Calculated properties

CdIn2SiO6 (R3) (+3% uniaxial strain along [0001]) was studied in GW (G₀W₀@r²SCAN), where its computed band gap equals 2.72 eV. dolomite CaMgC2O6 (R-3) (+1.6% uniaxial strain along [11-20], other dimensions held) was studied in evGW0@r²SCAN, where its computed band gap equals 9.15 eV. MnSeO4 (manganese selenate) (#63) ((001)-plane biaxial strain: -2.25%, cell clamped out of plane) was studied in HSE06 hybrid DFT, where its computed band gap equals 2.77 eV. Within LMBJ, Cs2Se5 (C2/m) is found to have a computed band gap of 1.46 eV. CdZn7O8 (P3m1) was studied in mBJ, where its computed band gap equals 1.68 eV. Within B1WC, NaGaTe2 (#115) is found to have a computed band gap of 1.18 eV. TiAg5 (#65) was studied in r²SCAN+rVV10, where its computed band gap equals 0.00 eV. Within rVV10, C2Cl4N3P (Cmcm) (-0.5% biaxial strain in the (001) plane) is found to have a computed band gap of 3.44 eV.